compound & space group & case & functional & remark & CBM effective mass [m_e] \\
\hline
SrCdF4 & Cmcm & - & EV93 & - & 0.60 \\
BiInRb2Cl6 & R3, No. 146 & in the K2InBiCl6 lattice & mBJ & - & 0.61 \\
Hg3Cd5S8 & P3m1, No. 156 & - & GGA-PBEsol & doubtful: the gap is so narrow that the bands may be inverted & 0.05 \\
GaInZnSe3Te & P1, No. 1 & +2.4% strain along [100], no Poisson relaxation & GGA-PBEsol & - & 0.12 \\